Calculated properties

LDA run on GaAlSeS (P-3m1, no. 164), 2D sheet, 1 layer finished: calculated Eg (direct) = 2.593 eV
HSE06 run on Pd4Sn (Fdd2), neutral Pd vacancy (12-fold site), 30-atom cell finished: density of electronic states g(E) within roughly 0.4 eV on either side of the Fermi level = 0.362 states/eV per atom
HISS run on (110)-oriented AgAuPdSn surface (F-43m, no. 216), 4.6 Å film finished: calculated energy band gap = 0.0 eV
AM05 run on Cd2Hg2STe3 (R3m), Se substituting for S, 1 in 4 finished: calculated HOMO-LUMO gap = 0.000 eV
r²SCAN+SOC run on Zr4NbCN4 (R-3m), neutral B interstitial, 30-atom cell, from the pure elements finished: defect formation enthalpy ΔHf = 4.3 eV
GGA-PBEsol run on Sc2InAl3N6 (P-3m1), Si substituting for Al (site 2 of 2), 1 in 12 finished: substitutional energy = 1.7 eV
GGA-PBEsol run on (100)-oriented CaPb4S5 surface (Immm, no. 71), 8.3 Å film finished: electron affinity (EA) = 3.0 eV
r²SCAN run on (110)-oriented In2AlAs3 surface (C2221, no. 20), 5.6 Å film (remark: doubtful: the cells may differ in a second way, such as a distortion that only some of them made, so their differences needn't come from the stated change) finished: ionization potential = 4.6 eV
PET-MAD-S 1.6 (machine-learned potential) run on Sn5Ge6Si5 (P1, no. 1), Sn(Ge)^× defect (site 5 of 6), 32-atom cell, from the pure elements finished: defect formation enthalpy ΔHf = 0.0 eV
GGA-PBEsol run on Sc15RuN16 (Im-3m, no. 229) finished: density of electronic states g(E) within roughly 0.4 eV on either side of the Fermi level = 0.201 states/eV per atom, spin polarization P close to the Fermi level = -20.86 %, largest on-site spin moment = 0.506 Bohr magnetons
HSE06 run on (110)-oriented chalcopyrite-ordered InGaAs2 surface, 8.3 Å film finished: ionization potential = 5.4 eV
optB88-vdW run on (11-20)-oriented NiAu2Sb6 surface (P-31m, no. 162), 6.8 Å film (remark: doubtful: it includes the strain energy of another functional's geometry) finished: surface energy per unit area = 0.6 J m-2
GGA-PBEsol run on (10-10)-oriented AuCrTe2 surface (R-3m, no. 166), 10.3 Å film finished: density of electronic states g(E) within roughly 0.2 eV on either side of the Fermi level = 0.292 states/eV per atom, spin polarization P close to the Fermi level = 68.43 %, largest on-site spin moment = 3.654 Bohr magnetons
HSE06 run on TlCdSbCl6 (P312, no. 149), H(i)^× defect, 27-atom cell (remark: doubtful) finished: calculated maximum bandgap in the neighbourhood of the Fermi energy = 2.005 eV
r²SCAN run on NbPt2 (Fmmm, no. 69) finished: density = 16.47 g cm⁻³, ⟨dNN⟩ = 2.749 Å, mean interatomic distance between niobium and its 10 nearest neighbouring atoms = 2.782 Å
PET-OMat-S (machine-learned potential) run on CaNi6As4 (P-6m2, no. 187), Zn(Ni) defect (11-fold site), 1 in 18 finished: substitutional energy = 0.7 eV